ωB97M-V//ωB97X-D3(BJ) run on gaseous SiMeBr, name: bromo(methyl)silicon (remark: not checked against measurements) finished: ionization energy without geometry relaxation = 8.88 eV, adiabatic ionization potential = 8.48 eV, VEA = 0.68 eV, adiabatic electron affinity = 0.88 eV, vertical electron detachment energy of the anion = 1.03 eV
B2GP-PLYP-D3(BJ)//ωB97X-D3(BJ) run on gaseous MoF5(SH), name: pentafluoro(sulfanyl)molybdenum (remark: not checked against measurements) finished: ionization energy without geometry relaxation = 11.14 eV, ionization energy (adiabatic, cation rearranged) = 10.22 eV, VEA = 3.11 eV, adiabatic electron affinity = 3.94 eV, vertical electron detachment energy of the anion = 4.20 eV
PBE0-D3(BJ)//ωB97X-D3(BJ) run on gaseous NF2Cl, name: chlorodifluoroamine finished: ionization energy without geometry relaxation = 11.94 eV
PBE0-D3(BJ)//ωB97X-D3(BJ) run on gaseous Fe(C4H6)(CO)3, name: (butadiene)tricarbonyliron (remark: not checked against measurements) finished: ionization energy without geometry relaxation = 8.05 eV, adiabatic ionization potential = 7.49 eV
CCSD(T)//ωB97X-D3(BJ) run on gaseous SbEt3, name: triethylantimony (remark: not checked against measurements) finished: ionization energy without geometry relaxation = 8.06 eV, adiabatic ionization potential = 7.61 eV
CCSD(T)//ωB97X-D3(BJ) run on gaseous MoCl3Br, name: bromotrichloromolybdenum (remark: not checked against measurements) finished: ionization energy without geometry relaxation = 8.73 eV, adiabatic ionization potential = 8.67 eV, VEA = 2.04 eV, adiabatic electron affinity = 2.84 eV, vertical electron detachment energy of the anion = 3.48 eV
ωB97M-V//ωB97X-D3(BJ) run on gaseous CoI2, name: cobalt diiodide (remark: not checked against measurements) finished: ionization energy without geometry relaxation = 9.70 eV, adiabatic electron affinity = 2.92 eV
ωB97M-V//ωB97X-D3(BJ) run on gaseous BCl(PH3), name: chloro(phosphine)boron (remark: not checked against measurements; a ground state's spin is unsure; the neutral has a lower form) finished: ionization energy without geometry relaxation = 9.11 eV, adiabatic ionization potential = 7.11 eV, adiabatic EA (anion rearranges during geometry optimization) = 2.98 eV
r2SCAN-D4//ωB97X-D3(BJ) run on gaseous RhF5, name: rhodium pentafluoride (remark: not checked against measurements) finished: ionization energy without geometry relaxation = 12.06 eV, adiabatic ionization potential = 12.01 eV, VEA = 4.58 eV, adiabatic electron affinity = 5.16 eV, vertical electron detachment energy of the anion = 5.22 eV
PBE0-D3(BJ)//ωB97X-D3(BJ) run on gaseous C2HF5, name: pentafluoroethane finished: ionization energy without geometry relaxation = 13.10 eV, adiabatic ionization potential = 11.70 eV
ωB97M-V//ωB97X-D3(BJ) run on gaseous SiMe2Ph, name: dimethyl(phenyl)silicon (remark: not checked against measurements) finished: ionization energy without geometry relaxation = 6.71 eV, adiabatic ionization potential = 5.76 eV, VEA = 0.64 eV, adiabatic electron affinity = 1.20 eV, vertical electron detachment energy of the anion = 1.70 eV
CCSD(T)//ωB97X-D3(BJ) run on gaseous GaCl2(OSiH3), name: dichloro(siloxo)gallium (remark: not checked against measurements) finished: ionization energy without geometry relaxation = 11.57 eV, adiabatic ionization potential = 10.44 eV, VEA = 0.37 eV, adiabatic electron affinity = 1.74 eV, vertical electron detachment energy of the anion = 3.22 eV
r2SCAN-D4//ωB97X-D3(BJ) run on gaseous PH3, name: phosphine (remark: this method's mean absolute error is over its lab check's limit) finished: ionization energy without geometry relaxation = 10.41 eV
PBE0-D3(BJ)//ωB97X-D3(BJ) run on gaseous GeH3(NCO), name: (isocyanato)germane (remark: not checked against measurements) finished: ionization energy without geometry relaxation = 10.60 eV, adiabatic ionization potential = 10.32 eV, adiabatic electron affinity = 0.05 eV, vertical electron detachment energy of the anion = 2.18 eV
B2GP-PLYP-D3(BJ)//ωB97X-D3(BJ) run on gaseous SbHBr2, name: dibromohydridoantimony (remark: not checked against measurements) finished: ionization energy without geometry relaxation = 9.67 eV, ionization energy (adiabatic, cation rearranged) = 8.99 eV, VEA = 0.46 eV, adiabatic electron affinity = 1.94 eV, vertical electron detachment energy of the anion = 3.50 eV
PBE0-D3(BJ)//ωB97X-D3(BJ) run on gaseous ZnH(hmds), name: (bis(trimethylsilyl)amido)hydridozinc (remark: not checked against measurements) finished: ionization energy without geometry relaxation = 8.23 eV, adiabatic ionization potential = 7.85 eV
B2GP-PLYP-D3(BJ)//ωB97X-D3(BJ) run on gaseous Si(NMe2), name: (dimethylamido)silicon (remark: not checked against measurements) finished: ionization energy without geometry relaxation = 6.43 eV, adiabatic ionization potential = 6.35 eV
B2GP-PLYP-D3(BJ)//ωB97X-D3(BJ) run on gaseous AlMe2(CH2tBu), name: dimethyl(neopentyl)aluminium finished: ionization energy without geometry relaxation = 9.07 eV, adiabatic ionization potential = 8.16 eV
r2SCAN-D4//ωB97X-D3(BJ) run on gaseous Cp, name: cyclopentadienyl radical (remark: not checked against measurements) finished: ionization energy without geometry relaxation = 8.32 eV, VEA = 1.51 eV, vertical electron detachment energy of the anion = 1.87 eV
B2GP-PLYP-D3(BJ)//ωB97X-D3(BJ) run on gaseous Zr(iPr)Cl3, name: trichloro(isopropyl)zirconium (remark: not checked against measurements) finished: ionization energy without geometry relaxation = 9.24 eV, adiabatic ionization potential = 8.46 eV, VEA = 0.51 eV, adiabatic electron affinity = 1.09 eV, vertical electron detachment energy of the anion = 1.65 eV
CCSD(T)//ωB97X-D3(BJ) run on gaseous AlF2, name: aluminium difluoride (remark: not checked against measurements) finished: ionization energy without geometry relaxation = 9.50 eV, VEA = 1.74 eV, adiabatic electron affinity = 2.00 eV, vertical electron detachment energy of the anion = 2.31 eV
r2SCAN-D4//ωB97X-D3(BJ) run on gaseous AlCl(OH)2, name: chlorodihydroxoaluminium (remark: not checked against measurements) finished: ionization energy without geometry relaxation = 11.13 eV, adiabatic ionization potential = 10.76 eV, adiabatic electron affinity = 0.57 eV, vertical electron detachment energy of the anion = 1.87 eV
PBE0-D3(BJ)//ωB97X-D3(BJ) run on gaseous InEt3, name: triethylindium (remark: not checked against measurements) finished: ionization energy without geometry relaxation = 8.07 eV, adiabatic ionization potential = 7.24 eV, adiabatic electron affinity = 0.33 eV, vertical electron detachment energy of the anion = 1.03 eV
ωB97M-V//ωB97X-D3(BJ) run on gaseous SnBrI2, name: bromodiiodotin (remark: not checked against measurements) finished: ionization energy without geometry relaxation = 8.54 eV, adiabatic ionization potential = 7.89 eV, adiabatic electron affinity = 3.94 eV